First-principles data

crystal  case  theory  remark  initial-state O 1s binding-energy shift (relative to its element's mean in the defect-free film) [eV]  initial-state O 1s binding-energy shift (relative to the same atom without the defect) [eV]
InGaZnO4 with an amorphous structure  O atom (bonded to 1 In, 1 Ga and 1 Zn; 3.83 Å from the defect) at interstitial H (charge -1; as H on metal; nearest metals Ga at 1.6 Å, Zn at 1.8 Å, Zn at 2.9 Å, Ga at 3.1 Å and Zn at 3.5 Å)  r2SCAN meta-GGA  not checked against measurements; a learned potential made the glass; usually not the lowest form at this charge; includes a lasting rearrangement of the glass; without the cell's charged background, about 0.2 eV higher per unit of positive charge; with the core hole its sign may differ  -0.24  0.00